With MS0, we obtain for a (010)-oriented slab of AgIn5 (thickness ≈ 13 Å, Ga substituted for the outermost In) (remark: doubtful) an electronic DOS in a window of about ±0.2 eV centered on the Fermi energy of 0.416 states/eV per atom.
With HISS, we obtain for a (010)-oriented slab of Zr2PtGe (roughly 8 angstroms thick, using the ordered phase's crystallographic axes, outermost platinum atoms replaced by palladium) an electronic DOS in a window of about ±0.2 eV centered on the Fermi energy of 0.462 states/eV per atom.
Calculations on the (11-20) facet of Mn2Co2SiGe in P-6m2, No. 187 (7.9 Å thick) with DFT (PBEsol) yield an electronic DOS in a window of about ±0.2 eV centered on the Fermi energy of 0.881 states/eV per atom, a DOS spin polarization near EF of -6.20 % and a maximum spin magnetic moment on a single atom of 2.644 Bohr magnetons.
With hybrid DFT (HSE06), we obtain for the (100) facet of PdAu2In in I-4m2, No. 119 (6.2 Å thick) (remark: doubtful) an electronic DOS in a window of about ±0.2 eV centered on the Fermi energy of 0.342 states/eV per atom.
Calculations on the (001) facet of MgScNi in Cmcm, No. 63 (3.8 Å thick) with DFT (PBEsol) yield an electronic DOS in a window of about ±0.2 eV centered on the Fermi energy of 0.885 states/eV per atom.
Calculations on the (001) facet of hafnium dodecaboride in Fm-3m, No. 225 (11.0 Å thick) with TM yield an electronic DOS in a window of about ±0.2 eV centered on the Fermi energy of 0.158 states/eV per atom.
With DFT (LDA), we obtain for the (110) facet of Ru2CoNi2Al5 in P4mm, No. 99 (8.3 Å thick) an electronic DOS in a window of about ±0.2 eV centered on the Fermi energy of 0.570 states/eV per atom.
Calculations on Zr2Sb in I4/mmm, No. 139 with DFT (PBEsol) yield an electronic DOS in a window of about ±0.2 eV centered on the Fermi energy of 0.718 states/eV per atom.
With DFT (PBEsol), we obtain for the (10-10) facet of CePd2In in P63/mmc, No. 194 (11.9 Å thick) an electronic DOS in a window of about ±0.2 eV centered on the Fermi energy of 2.348 states/eV per atom and a maximum spin magnetic moment on a single atom of 0.851 Bohr magnetons.
With SOGGA, we obtain for the (100) facet of Pt2CuAl in I4/mmm, No. 139 (4.0 Å thick) an electronic DOS in a window of about ±0.2 eV centered on the Fermi energy of 0.420 states/eV per atom.
With DFT (PBEsol), we obtain for the (010) facet of MgScGa in Pnma, No. 62 (8.7 Å thick) an electronic DOS in a window of about ±0.2 eV centered on the Fermi energy of 0.833 states/eV per atom.
With DFT (LDA), we obtain for the (110) surface of Rh3Ni in Pmmm (10.8 Å film) an electronic DOS in a window of about ±0.2 eV centered on the Fermi energy of 1.747 states/eV per atom.